Calculated properties

DD-PBE0 on HSE06 geometries predicts that Al_Si in zircon (ZrSiO4) (charge 0, spin 1/2, about Cs symmetry, nucleus: Zr with 8 O at 2.07 to 2.30 Å, 2.22 Å from the atom with the most spin) (remark: a lower, rearranged state exists) has a spin-up minus spin-down electron count in the atom's Voronoi cell of -0.010 electrons.
HSE06-D3(BJ)//r2SCAN+rVV10 predicts that the reaction Sr(C2H5)* + F* + Zn(C2H5)2(g) → Sr(C2H5)2* + ZnF(C2H5)(g) at a top Sr atom (originally bonded to 7 F) on SrF2 surface with (111) orientation (lateral cell area of 1.29 nm²) (remark: not checked against measurements) has a reaction energy of the ligand's uptake of 1.93 eV.
r2SCAN+rVV10 predicts that (Ca, W):Hf0.5Zr0.5O2, antipolar orthorhombic Pbca, Ca/(all cations) = 3.12%, W/(all cations) = 3.12% (zero pressure, one Hf15Zr15CaWO64 SQS) (remark: not checked against measurements) has a shortest edge length of the pseudo-cubic unit cell of 5.015 angstrom, an intermediate-length cell edge in the pseudocubic setting of 5.071 angstrom and a longest pseudocubic lattice constant of 5.239 angstrom.
LAK on r2SCAN geometries predicts that Si:Zn (Fd-3m, 3.12 at.% substitutional, N_Zn = 1.5×10²¹ cm⁻³) (non-SOC calculation, ordered array of neutral impurities, host at its undoped r2SCAN lattice constants) (remark: not checked against measurements) has a hole Fermi energy Ev − EF of the undoped host at equal hole density in the rigid-band approximation of 0.594 eV and a rigid-band DOS at EF of the host at the same p-type carrier concentration of 8.9e+21 per eV per cm³.
PBEsol on r2SCAN geometries gives Re on Ni's site in amorphous Ni60Nb40 (mean over sites) (remark: not checked against measurements; a learned potential made the glass; only 2 sites gave a value; sites were chosen for an easy hop of the host's atom) an E_bind to an adjacent Ni vacancy (> 0 for attraction) of 0.08 eV and an Em (hop into adjacent Ni vacancy) of 0.24 eV.
RPBE//r2SCAN+rVV10 predicts that the reaction WF6 → WF5* + F* (dissociative adsorption) on clean Nb(110) (1.23 nm² slab cell) (remark: not checked against measurements; other bonds change too) has an E(product) − E(separated reactants) of -3.05 eV.
r2SCAN-D4/SMD//B3LYP-D4 predicts that HF2⁻-induced Si–Si cleavage of SiF3-SiH2OH in water (cluster model for Si) (explicit solvation by 3 further H2O, 1 mol dm⁻³ etchant, by an associative mechanism) (remark: this method missed its lab check) has a Gibbs free energy barrier at 25 °C (largest rise from the reactants or any preceding minimum) of 63.8 kJ/mol and a base-10 logarithm of the per-bond Eyring rate in s⁻¹ at 25 °C and an etchant concentration of 1 mol L⁻¹ of 1.6.
r2SCAN predicts that the (Ga_Ti + Mg_Ti) complex in rutile (TiO2) (charge -3, atom: Mg with 6 O at 2.02 to 2.05 Å, part of the defect) has a QTAIM atomic charge of Mg in the ground state of 1.69 e.
harmonic transition-state theory on RPBE//rev-vdW-DF2 predicts that the reaction CH3CH2OH* → CH2CH2OH* + H* on Mo(110) precovered with 1.8 CH2CHCHCH2 per nm² (1.12 nm² cell) (remark: the layer has a lower arrangement that the search missed; any barrier to entering the layer is left out) has a log10 of the reactive sticking coefficient at 300 °C, neglecting site blocking by the layer of -13.1.
one-shot HSE06 on r2SCAN+rVV10 orbitals and geometries gives an unsupported (111) nanosheet comprising 6 cationic layers of m-HfO2 (P21/c) (bare, doped with 2 N for O and 1 O vacancy per 49 Å² cell, dopants in the middle layers) (remark: not checked against measurements) a nitrogen incorporation energy with uptake of NH3 and release of H2O of 3.047 eV per N.
HSE06 on r2SCAN geometries predicts that the recoil ejection of F from the surface of initially bare amorphous InGaZnO4, then modified (added HF: 1.7 per nm²) (kick along the outward normal to the F atom, which has 1 F-Ga bond to the surface and lies 0.36 Å below the highest atom, 1.16 nm² cell at 0 K) (remark: not checked against measurements; a learned potential made the glass) has a single-point removal energy of neutral F with no geometry optimization of 5.59 eV.
RPBE//rev-vdW-DF2 predicts that the reaction CoCp(CO)2* → Co(cyclo[CCHCHCHCH])(CO)2* + H* on Si-terminated CoSi2(111) precovered with 8.1 Cl per nm² (simulation cell of 1.49 nm² in the surface plane) (remark: the surface itself rearranges; the layer rearranges into a higher form than its reference, and a lower one may exist; the reactant is unbound in this method, so this means little) has an activation energy from the adsorbed reactant of 3.90 eV.
rev-vdW-DF2 gives the band of the O-H stretch of hydrogen-bonded OH bonded to Si (the higher in wavenumber of 2 such; one mode per cell) at the reacting site before the step O-H* + Si(nPr)(OMe)3 → O-Si(OMe)3* + C3H8 on a-SiO2 with 4.1 surface OH sites per nm² (lateral cell size 1.5 nm²) (remark: not checked against measurements; one small patch, and a learned potential made the glass) an IR band intensity per simulation cell (electric field along the surface normal) of 11 km/mol.
HSE06 ΔSCF on r2SCAN+rVV10 geometries predicts that a surface Si atom (bonded to 3 Si and Ge, and to Ru of the adsorbate; 1.7 Å below the adsorbate-free surface's top heavy atom) beside intact adsorbed Ru(EtCp)2 on p(2×2) asymmetric-dimer phase of clean Si0.5Ge0.5(100) (surface concentration Γ = 0.82 nm⁻²) (remark: its lab check passed, but had no case like this; one random arrangement of the alloy; partly dissociated, with a bond stretched by over 18%) has a Si 2p3/2 core ionization energy (relative to the vacuum level of the surface with no adsorbate, calibrated using one experimental peak) of 104.35 eV and a Si 2p3/2 binding energy shift relative to the substrate peak of 0.12 eV.
optB86b-vdW on r2SCAN geometries predicts that vacancy-mediated migration of Re in NbAl3 in I4/mmm (from substitutional Re on the Al sublattice plus an Al vacancy, the most stable pair having Re on an Nb site) (remark: not checked against measurements; an upper bound; activation energies built on it missed their lab check) has a migration energy in the (001) plane of 1.44 eV, an Em (3D), upper bound of 1.84 eV and a maximum saddle-point energy of the dopant-moving jumps, with the lowest dopant–vacancy pair as zero of 1.35 eV.
r2SCAN with half a core hole predicts that an O atom (neighbours Ga at 1.92 Å (which has 3 O), In at 2.15 Å (5 O), In at 2.23 Å (6 O), In at 2.39 Å (6 O); 3.2 Å from the defect) at an O vacancy (charge 0; the missing O was bonded to 1 In, 1 Ga and 1 Zn; nearest metals Ga at 1.5 Å, In at 1.9 Å, Zn at 2.5 Å, Ga at 3.4 Å and Zn at 3.5 Å) in In-Ga-Zn oxide (amorphous, 2:1:1 metal atomic ratio) (broadening = 1 eV, energy calibrated to expt. ZnO peak) (remark: not checked against measurements; a learned potential made the glass) has an O K-edge XAS peak cross-section (1st of 3 peaks) of 0.89 Mb, a σ_abs at O K-edge peak 2 of 3 of 1.23 Mb and an absolute height of the 3rd of 3 oxygen K-edge absorption peaks of 0.40 Mb.